Computed values

With PBEsol+DMFT, we obtain for tetragonal VW₂Si₆ (space group No. 139) a calculated band gap of 0.00 eV.
With PBEsol, we obtain for a rhombohedral MnNiF₆(11-20) slab (space group No. 148) (4.9 Å slab) (remark: doubtful: the gap is so narrow that the bands may be crossed or inverted) a calculated band gap of 0.03 eV.
With SG4, we obtain for NiSn (space group P6/mmm) a calculated band gap of 0.00 eV.
Calculations on a tetragonal Rh₅Ni₄(001) slab (space group No. 139) (3.6 Å slab) with PBEsol+DMFT yield a calculated band gap of 0.00 eV.
With r2SCAN+rVV10, we obtain for a tetragonal IrCo₂Ni₂Al₅(110) slab (space group No. 99) (6.1 Å slab) a calculated band gap of 0.00 eV.
Calculations on a trigonal MgCdSSe(11-20) slab (space group No. 156) (8.3 Å slab) with mBEEF yield a calculated band gap of 2.95 eV.
With PBEsol, we obtain for Cd4ZnSe2Te3 (space group Imm2) a calculated band gap of 0.49 eV.
With r2SCAN, we obtain for a tetragonal Sc₄ZrRh₅(101) slab (space group No. 123) (12.4 Å slab) a calculated band gap of 0.00 eV.